Formula	Space group	Method	Average spin moment per Ru atom including induced moments [μ_B]
Y<sub>8</sub>Ru	No. 189	r²SCAN	0.18